Calculations on Ge at the Sn position in Ba2ZnSn [P21/m] (1 of 8 replaced) with PBEsol yield a ΔE_sub of 0.3 eV.

Calculations on the (11-20) surface of BaRhPd2Ga4 [R-3m] (8.5 Å film) with HSE06 yield a density of states within about 0.2 eV of the Fermi energy of 0.336 states/eV per atom.

Calculations on a (10-10)-oriented film of LiYCu2P2 (~14 Å thick) with r2SCAN yield an electron work function of 4.6 eV.

With r2SCAN, we obtain for the (100) surface of VWRu [P4/nmm] (4.5 Å film) (remark: doubtful) a density of states within about 0.2 eV of the Fermi energy of 0.735 states/eV per atom, a near-EF spin polarization of 13.74 % and a highest spin moment of any atom of 1.503 μB.